Calculations on Al on Si's site next to interstitial F in α-quartz SiO2 in P3221 (in its lowest form at each charge) with HSE (remark: the supercell may bias an open shell's anisotropy; not checked against measurements) yield a slope of the formation energy with tensile biaxial strain in the (001) plane (charge -1, Fermi level at the valence band top) of -165 meV/%, a slope of the formation energy with tensile strain under uniaxial stress along [100] (charge -1, Fermi level at the valence band top, minimum over orientations) of -88 meV/% and a slope of the formation energy with tensile strain under uniaxial stress along [100] (charge -1, Fermi level at the valence band top, maximum over orientations) of -73 meV/%.
Calculations on the reaction Ni(iPr-amd)2* → Ni(iPr-amd)* + iPr-amd* on Al/Ni-terminated NiAl(110) precovered with 7.3 CH3 per nm² (1.64 nm² cell, iPr-amd: N,N'-diisopropylacetamidinate) with optB88-vdW//rev-vdW-DF2 (remark: the same calculation in rev-vdW-DF2 missed its lab check on clean surfaces' barriers; the barrier may be too high, as the path starts above the reactants' lowest state; only an estimate, as no saddle converged) yield an activation barrier from the adsorbed reactant of 2.74 eV and an energy of the transition state relative to the gas-phase reactant of 1.30 eV.
Calculations on an ordered monolayer of the thiol C6H5F9S (R-SH → RS* + ½ H2, R = 1H,1H,2H,2H-perfluorohexyl) on adsorbate-free Cu(100) surface (surface density 3.16 molecules per nm², 1 in each cell) with rev-vdW-DF2 (remark: this kind of calculation missed its lab check; without the metal adatoms that real thiolates bind; such changes were mostly too negative) yield a change in work function on coating of 0.11 eV.
With r²SCAN, we obtain for an O atom (bonded to 3 In and 1 Ga; 3.77 Å from the defect) at an O vacancy holding two H (charge 0; as two H on metals; the missing O was bonded to 3 In; nearest metals In at 1.9 Å, In at 2.1 Å, In at 2.3 Å, In at 3.1 Å and Ga at 3.4 Å) in amorphous indium gallium zinc oxide with an atomic ratio of In:Ga:Zn = 2:1:1 (remark: not checked against measurements; a learned potential made the glass; with the core hole its sign may differ) an initial-state O 1s binding-energy shift (relative to its element's mean in the defect-free film) of 0.39 eV and an initial-state O 1s binding-energy shift (relative to the same atom without the defect) of -0.08 eV.
With r²SCAN, we obtain for a Cl interstitial in TaSi$_2$ (tantalum disilicide) in P6$_2$22 (alternative low-energy site, Cl coordinated by 5 Si and 2 Ta, 0.87 Å from the nearest ideal Si position, with host Si displaced off-lattice) (remark: rough, from a coarse k-mesh) a relaxation volume of 24.3 Å³.
With GGA-PBEsol, we obtain for Be-doped wurtzite ZnO with Be on 8.33% of cation sites ((0001) epitaxial film, biaxial strain of +2%, alloy modelled by one Zn$_{44}$Be$_4$O$_{48}$ SQS, spatially uniform P reversal passing through hexagonal BN-like layers) (remark: the same calculation in r2SCAN+rVV10 missed its lab check; real films switch at far lower fields) an intrinsic coercive field from the path's steepest slope (forward) of 21.9 MV/cm and an intrinsic coercive field from the path's steepest slope (backward) of 21.8 MV/cm.
With r2SCAN+rVV10, we obtain for AlEt3 adsorbed on Si(111), with one Cl on each top Si atom (coverage 0.87 per nm², intact) a deformation energy of the surface of 0.00 eV, a deformation energy of the adsorbate of 0.00 eV, an interaction energy of the deformed adsorbate and surface of -0.52 eV and a nonlocal dispersion term of the adsorption energy of -0.37 eV.
With r2SCAN+rVV10//rev-vdW-DF2, we obtain for the reaction Pt(CH3)2(CO)2* → Pt(CH2)(CH3)(CO)2* + H* on Si-terminated PtSi(011) (axes b < a < c) precovered with 2.5 H per nm² (in-plane cell area 1.58 nm²) (remark: the same calculation in rev-vdW-DF2 missed its lab check on clean surfaces' barriers; it may split as it lands) an activation barrier from the adsorbed reactant of 1.32 eV.